Calculated properties

Q: What does r2SCAN give for θ-CuGa2?
A: The interband ε2 (0.5 eV) is 16, the interband ε2 (0.75 eV) is 21, the interband ε2 (1 eV) is 24, the interband ε2 (1.25 eV) is 21, the interband ε2 (1.5 eV) is 29 and the interband ε2 (2 eV) is 33.

Task: estimate the r2SCAN result for Mg9ZnGa2 (P4/mmm, tetragonal).
Answer: interband ε2 (0.5 eV) 100, interband ε2 (0.75 eV) 47, interband ε2 (1 eV) 40, interband ε2 (1.25 eV) 53, interband ε2 (1.5 eV) 36 and interband ε2 (2 eV) 14

Q: What does r2SCAN+rVV10 give for Ba3GeCl2 (Immm, orthorhombic)?
A: The interband ε2 (3 eV) is 4.9 and the interband ε2 (5 eV) is 4.1.

Q: What does r2SCAN give for Ca4NiSn8 (Pmm2, orthorhombic)?
A: The interband ε2 (3 eV) is 11 and the interband ε2 (5 eV) is 5.3.

Task: estimate the r2SCAN result for SrNiRhSn2 (P4/nmm, tetragonal).
Answer: interband ε2 (3 eV) 7.4 and interband ε2 (5 eV) 5.9

Task: estimate the r2SCAN result for LiCu3MnSe4 (P-43m).
Answer: interband ε2 (3 eV) 3.6 and interband ε2 (5 eV) 3.6

Q: What does r2SCAN give for Hf3Zr2Sn2 (C2/m, monoclinic)?
A: The interband ε2 (0.5 eV) is 64, the interband ε2 (0.75 eV) is 48, the interband ε2 (1 eV) is 37, the interband ε2 (1.25 eV) is 27, the interband ε2 (1.5 eV) is 25 and the interband ε2 (2 eV) is 20.

Q: What does r2SCAN+rVV10 give for La2Te (I4/mmm, tetragonal)?
A: The interband ε2 (3 eV) is 4.9 and the interband ε2 (5 eV) is 10.

Task: estimate the r2SCAN+rVV10 result for BaSc2Bi2O (P4/mmm, tetragonal).
Answer: interband ε2 (3 eV) 12 and interband ε2 (5 eV) 9.1

Task: estimate the r2SCAN+rVV10 result for ZrCl (R-3m, rhombohedral).
Answer: interband ε2 (3 eV) 9.2 and interband ε2 (5 eV) 5.1

Task: estimate the r2SCAN result for Ni5P4 (P63mc, hexagonal).
Answer: interband ε2 (3 eV) 13 and interband ε2 (5 eV) 9.9

Q: What does r2SCAN+rVV10 give for As8Se3 (R-3m, rhombohedral)?
A: The interband ε2 (3 eV) is 28 and the interband ε2 (5 eV) is 7.3.

Q: What does r2SCAN give for MgZrCu2 (Fm-3m, cubic)?
A: The interband ε2 (0.5 eV) is 50, the interband ε2 (0.75 eV) is 40, the interband ε2 (1 eV) is 31, the interband ε2 (1.25 eV) is 26, the interband ε2 (1.5 eV) is 18 and the interband ε2 (2 eV) is 12.

Q: What does r2SCAN give for Sr2CuAu4Sn3 (P-4m2)?
A: The interband ε2 (3 eV) is 7.3 and the interband ε2 (5 eV) is 5.9.

Q: What does r2SCAN give for FeRhIrGa (F-43m, cubic)?
A: The interband ε2 (0.5 eV) is 21, the interband ε2 (0.75 eV) is 15, the interband ε2 (1 eV) is 14, the interband ε2 (1.25 eV) is 15, the interband ε2 (1.5 eV) is 17 and the interband ε2 (2 eV) is 26.

Task: estimate the r2SCAN result for SrPd6Si6 (Ibam, orthorhombic).
Answer: interband ε2 (3 eV) 12 and interband ε2 (5 eV) 8.2

Task: estimate the r2SCAN+rVV10 result for Pd3PtIn2Te6 (P-3m1, trigonal).
Answer: interband ε2 (0.5 eV) 42, interband ε2 (0.75 eV) 37, interband ε2 (1 eV) 52, interband ε2 (1.25 eV) 49, interband ε2 (1.5 eV) 40 and interband ε2 (2 eV) 23

Task: estimate the r2SCAN result for Ca3Rh4Si4 (I-43m, cubic).
Answer: interband ε2 (3 eV) 8.7 and interband ε2 (5 eV) 7.1

Task: estimate the r2SCAN result for Y3CoAl3Ge2 (P-62m, hexagonal).
Answer: interband ε2 (3 eV) 20 and interband ε2 (5 eV) 9.6

Q: What does r2SCAN give for ScTi4Pt5 (P4/mmm, tetragonal)?
A: The interband ε2 (3 eV) is 13 and the interband ε2 (5 eV) is 12.

Task: estimate the r2SCAN result for Ta3Fe2 (P4/mmm, tetragonal).
Answer: interband ε2 (3 eV) 19 and interband ε2 (5 eV) 14

Q: What does r2SCAN give for Fe7Ir (P4/mmm, tetragonal)?
A: The interband ε2 (3 eV) is 16 and the interband ε2 (5 eV) is 6.5.

Q: What does r2SCAN give for La2Ni3Zn2 (C2/m, monoclinic)?
A: The interband ε2 (0.5 eV) is 56, the interband ε2 (0.75 eV) is 35, the interband ε2 (1 eV) is 38, the interband ε2 (1.25 eV) is 32, the interband ε2 (1.5 eV) is 20 and the interband ε2 (2 eV) is 17.

Task: estimate the r2SCAN+rVV10 result for Au2BiTe (R-3m, rhombohedral).
Answer: interband ε2 (3 eV) 9.9 and interband ε2 (5 eV) 3.9